Crystal & Symmetry & Case & Functional & Remark & Result \\
\hline
Mo1 Pt2 & Immm & crystal structure from r²SCAN, cell edges a, b, c in order of increasing length & r2SCAN + Boltzmann transport with a constant relaxation time & this method missed its lab check on Hall coefficients for a constant mean free path; the lattice has imaginary phonons at 295 K in one or more functionals; so anisotropic that a polycrystal's value can lie far from the mean & ordinary Hall coefficient for B ∥ a and ω$_{cτ}$ ≪ 1 at 295 K (R$_{H}$ < 0 for electrons) 4.08 ×10⁻¹⁰ m³/C; weak-field ordinary Hall coefficient at 295 K with the magnetic field along the b axis 0.895 ×10⁻¹⁰ m³/C; 295 K low-field ordinary Hall coefficient (B along c, electrons negative, holes positive) 1.81 ×10⁻¹⁰ m³/C; ordinary Hall coefficient R$_{0}$ in the weak-field limit at 295 K, averaged over directions (negative for electron-like carriers) 2.26 ×10⁻¹⁰ m³/C \\
amorphous SiO$_{2}$ film surface with an areal OH density of 4.1/nm² & - & reaction Ru(tmm)(CO)3 → Ru(tmm)(CO)2* + CO (Ru(tmm)(CO)3 = tricarbonyl(trimethylenemethane)ruthenium) at a full inhibitor layer of methanesulfonic acid (bound by MeSO3H + OH* → CH3SO3* + H2O; 3.4 per nm²), less one molecule per cell,, 1.45 nm² periodic slab model & rev-vdW-DF2//r2SCAN+rVV10 & not checked against measurements; a product has no bond to the surface, and might desorb; one patch of a glass that a learned potential made; the slab has a lower form & E(adsorbed products) − E(separated reactants) 1.16 eV; net reaction energy with reactants and products at infinite separation 1.40 eV \\
•Si≡C3 defect near the SiO$_{2}$/4H-SiC(11$\bar{2}$0) interface & - & 0.8 Å into the 4H-SiC from interface 2, total charge 0, reaction: Si• + H2 → Si-H + H & r2SCAN & one path at one site in one model; the H2 is bound to the site; the same calculation in HSE06 missed its lab check & barrier for the forward reaction 0.10 eV; reverse reaction barrier 0.06 eV; energy of reaction (final minus initial state) 0.04 eV \\
Cu4 Si6 Zr3 & I4/mmm & cell and coordinates from the r²SCAN meta-GGA & HSE06 & - & ρ₀λ product along a (constant mean free path approximation) 19.1 ×10⁻¹⁶ Ω m²; c-axis ρ₀λ figure of merit in the constant-mean-free-path approximation 55.4 ×10⁻¹⁶ Ω m²; ratio λ/⟨σ⟩ of mean free path to direction-averaged conductivity (constant λ) 24.5 ×10⁻¹⁶ Ω m² \\
4H-SiC & - & gallium substitutional on carbon, 4H phase, 1×10²⁰ defects/cm³ on C h sites, +1 charge state, spin moment 2 μ$_{B}$ each, excluding scattering by free carriers, isotropic average & r2SCAN + T-matrix and Boltzmann transport & this method missed its lab check on dopants that give free carriers; the defect's scattering is probably a little low; leaves out scattering by the defect's spin or reorientation & lattice thermal conductivity at 300 K with defect scattering from force-constant changes only 166 W m⁻¹ K⁻¹ \\
Ru (0001), bare & - & reaction HfCpCl3 → Hf(C5H5)Cl2* + Cl* (HfCpCl3 = trichloro(cyclopentadienyl)hafnium) at a full inhibitor layer of (dimethylamino)trimethylsilane (bound by SiMe3(NMe2) → SiC5H14N* + ½ H2; 1.9 per nm²), less one molecule per cell,, 1.57 nm² periodic slab model & r2SCAN+rVV10 & an unconfirmed saddle & partial charge of the reacting Hf atom at the transition state from Bader analysis 1.98 e; partial charge of the reacting Cl atom at the transition state from Bader analysis -0.59 e \\
surface decomposition of Cu(C$_{2}$H$_{4}$)* to Cu* + C$_{2}$H$_{4}$* over Cu(111) & - & - & harmonic transition-state theory on RPBE//rev-vdW-DF2 & - & log10 of the forward rate constant in s⁻¹ at 200 °C 3.5; log10 of the forward rate constant in s⁻¹ at 300 °C 5.2; log10 of the forward rate constant in s⁻¹ at 400 °C 6.3; log10 k$_{b}$ (s⁻¹ per site, unit coverages) at 300 °C 13.1 \\
H-covered GaN(0001)-2×2 with N adatoms & - & reaction In(CH3)3(g) + H* → In(CH3)2* + CH4(g) (exchange with a surface group; the molecule's C atom bonds to the surface group's H atom, and the rest of the molecule stays on the surface) at a surface N adatom, 1.05 nm² cell & RPBE//r2SCAN+rVV10 & not checked against measurements & E$_{a}$ from the adsorbed state 1.40 eV; E$_{TS}$ − E(separated reactants) 1.43 eV; E$_{a}$,rev (from adsorbed products) 1.73 eV; overall energy barrier including desorption (largest rise from any state to a later one) 1.43 eV \\
an O vacancy holding one H in amorphous In-Ga oxide (In:Ga = 1:1) & - & mean over sites & DD-PBE0 & a learned potential made the glass; not checked against measurements; some of its traps are shallow in r2SCAN, and may ionise in a larger cell & (1+/1-) thermodynamic transition level below the conduction band edge -0.34 eV; depth of the ε(+1/-1) transition level below the CBM, after any downhill hop at each charge -0.46 eV \\
β-Si3N4(0001) with 6.0 NH2 and 6.0 NH per nm² & - & band of the bend of CH bonded to two C and Hf (mixed with the C-C stretch of CH bonded to two C and Hf; the 2nd highest in wavenumber of 5 such; 2 modes per cell) at the reacting site after the step N-H* + HfCp(NMe2)3 → N-Hf(C5H5)(NMe2)2* + HNMe2, 1.5 nm² cell & r2SCAN+rVV10 & such values missed their lab check in r2SCAN+rVV10; the product may have lower forms & intensity-weighted mean harmonic frequency 1079 cm-1 \\
a-InGaO (In:Ga = 2:1) & - & Ga atom (neighbours O at 1.85, 1.90, 1.93, 1.94 and 2.02 Å; nearest metal In at 3.02 Å; 2.66 Å from the defect) at interstitial H (charge 0; as H on metal; nearest metals In at 2.1 Å, Ga at 2.7 Å, In at 2.8 Å, In at 3.2 Å and Ga at 3.2 Å) & HSE06 on r2SCAN geometries & a learned potential made the glass; the structure isn't a minimum in HSE06; this form is never the stable one in HSE06 & atomic s spin population ρ$_{s}$ in the PAW sphere -0.002 electrons; p-orbital spin population in the atom's PAW sphere -0.003 electrons; n$_{d}$↑ − n$_{d}$↓ in the atom's PAW sphere 0.000 electrons \\
defect complex of Ti_In and H near the interface of amorphous HfO$_{2}$ on amorphous In$_{2}$O$_{3}$ & - & within non-crystalline In$_{2}$O$_{3}$, 3.0 Å from interface no. 1 & HISS & one site in one model; not checked against measurements & passivation energy with respect to molecular H$_{2}$ for E$_{F}$ at midgap of amorphous In$_{2}$O$_{3}$ (exothermic < 0) -2.20 eV \\
sinoite (Si$_{2}$N$_{2}$O) & - & nitrogen-on-oxygen antisite defect, charge +1, spin 1, about Cs symmetry, nucleus: N with 3 Si at 1.69 to 1.74 Å, 2.79 Å from the atom with the most spin, mean of 2 alike & DD-PBE0 on HSE06 geometries & HSE06, which gave the structure, may spread the hole too far & isotropic hyperfine parameter A$_{iso}$ of ¹⁴N 0.79 MHz; ¹⁴N anisotropic hyperfine constant b (A∥ = a + 2b) 1.40 MHz; quadrupolar coupling constant C$_{Q}$ for nitrogen-14 -1.79 MHz; atomic spin population (Voronoi partitioning) 0.044 electrons \\
θ-Al$_{2}$O$_{3}$ & - & defect pair of interstitial hydrogen and a fluorine substitutional on oxygen, global-minimum configuration found for each charge state & DD-r2SCAN & not checked against measurements & lowest principal value of the force dipole tensor at defect charge q = 0 (positive when it dilates the crystal) 2.9 eV; P$_{2}$ (q = 0), elastic dipole tensor eigenvalue with P$_{1}$ ≤ P$_{2}$ ≤ P$_{3}$ (positive for expansion) 8.2 eV; largest principal value of the elastic dipole tensor in charge state 0 (positive for lattice expansion) 12.3 eV \\
W (110), bare & - & reaction Hf(MeCp)2Me(OMe) → C14H19HfO* + H* (by C-H scission; Hf(MeCp)2Me(OMe) = methoxo(methyl)bis(methylcyclopentadienyl)hafnium) at a full inhibitor layer of acetylacetone (enol) (bound by Hacac → C5H7O2* + ½ H2; 2.7 per nm²), 1.48 nm² slab cell, gas phase at 10 Pa & transition-state theory on optB88-vdW//r2SCAN+rVV10 & not checked against measurements; an unconfirmed saddle; with estimated vibrations & Arrhenius activation energy at 250 °C, relative to the adsorbed state 1.72 eV; log10 of the rate constant from the adsorbed state in s⁻¹ at 250 °C -5.9; log10 of the backward rate constant (s⁻¹) at 250 °C 5.7; lg of the reactive collision probability at the surface at 250 °C -16.3 \\
the aqueous equilibrium [Au(H2O)4]³⁺ + C5H7O2⁻ ⇌ [Au(C5H7O2)(H2O)3]²⁺ + H2O & - & ligand, in any protonation state: acetylacetonate & r2SCAN-D4/SMD//B3LYP-D4 with 12 explicit outer waters & the same calculation in ωB97M-V/SMD missed its lab check; the method's mean absolute error on like measurements is 1.9 log units & lg K for complex formation at 25 °C 19.7 \\
unmodified β-Ga$_{2}$O$_{3}$(010) surface & - & ligand transfer O* + CCl4 → O-CCl3* + Cl*, which hands Cl to a top Ga atom (originally bonded to 3 O), in-plane supercell area: 1.37 nm2 & HSE06-D3(BJ)//r2SCAN+rVV10 & not checked against measurements; the surface is metastable, as it has a lower form & adsorption energy of the reactant in the initial state, negative when bound -0.86 eV; energy of reaction, separated reactants to product -3.12 eV \\
Si(100)-(2×1):H (one H on each dimer atom) after adsorbing 5.1 HF per nm² & - & in-plane supercell area: 1.18 nm2 & r2SCAN+rVV10 & a rebuilt layer, which a real surface needn't reach; from a provisional projection & average ICOHP of the intact Si–Si back bonds before surface modification, for a lifted surface Si that binds 2 added H -5.06 eV; average ICOHP of the intact back bonds to Si after modification, for a lifted surface Si atom bonded to 2 added H -5.58 eV \\
B2 La1 Ru3 & P6/mmm & cell and coordinates from the r²SCAN meta-GGA & LAK + Boltzmann transport with a constant mean free path & not checked against measurements & transverse ordinary magnetoresistance Δρ/ρ$_{0}$ (three-axis mean, B × mean free path = 100 T·nm) 1.5 %; transverse ordinary magnetoresistance Δρ/ρ$_{0}$ (three-axis mean, B × mean free path = 1000 T·nm) 37 %; longitudinal Lorentz-force magnetoresistance Δρ/ρ$_{0}$ (three-axis mean, B × mean free path = 100 T nm) 0.62 %; longitudinal Lorentz-force magnetoresistance Δρ/ρ$_{0}$ (three-axis mean, B × mean free path = 1000 T nm) 12 % \\
gas-phase reaction Al(C2H5)2F → Al(C2H5)(CH2)F + CH3 & - & - & optB88-vdW//PBE0-D3(BJ) & not checked against measurements & 298 K enthalpy of reaction 332.6 kJ mol⁻¹ \\
Si-terminated (210) surface of TiSi (indexed with b < c < a) with a layer of adsorbed H atoms & - & periodic surface cell of 0.97 square nanometres & r2SCAN+rVV10//rev-vdW-DF2 & not checked against measurements & E$_{f}$ per adsorbate at 1.0 nm⁻² (average, referenced to H$_{2}$(g)) -0.28 eV; E$_{f}$ per adsorbate at 4.1 nm⁻² (average, referenced to H$_{2}$(g)) -0.25 eV; E$_{f}$ per adsorbate at 6.2 nm⁻² (average, referenced to H$_{2}$(g)) -0.18 eV; E$_{f}$ per adsorbate at 8.2 nm⁻² (average, referenced to H$_{2}$(g)) -0.17 eV; E$_{f}$ per adsorbate at 10.3 nm⁻² (average, referenced to H$_{2}$(g)) -0.17 eV; E$_{f}$ per adsorbate at 12.3 nm⁻² (average, referenced to H$_{2}$(g)) -0.17 eV \\
an isolated pair of neutral Cl and Rb atoms & - & lowest electronic state found & scalar-relativistic r2SCAN & - & E(HOMO) at a distance of 1.1 Å -2.67 eV; E(HOMO) at a distance of 1.2 Å -2.82 eV; E(HOMO) at a distance of 1.3 Å -2.76 eV; E(HOMO) at a distance of 1.4 Å -2.64 eV; E(HOMO) at a distance of 1.5 Å -2.65 eV; E(HOMO) at a distance of 1.6 Å -2.39 eV \\
loss of one I atom from adsorbed SiI$_{4}$ to the surface, forming SiI$_{3}$* and I*, on Si-terminated TaSi$_{2}$(10$\bar{1}$2) & - & - & harmonic transition-state theory on RPBE//rev-vdW-DF2 & it probably has a faster way to split; the reactant is unbound in this method, so this means little & log10 of the forward rate constant in s⁻¹ at 200 °C 11.7; log10 of the forward rate constant in s⁻¹ at 300 °C 11.9; log10 of the forward rate constant in s⁻¹ at 400 °C 12.0 \\
SnCl$_{2}$(OH)⁺ + Cl + 2e⁻ channel in electron ionization of gaseous SnCl$_{3}$(OH) & - & - & r2SCAN-D4//ωB97X-D3(BJ) & not checked against measurements & E$_{th}$ (thermochemical, 0 K) 12.09 eV \\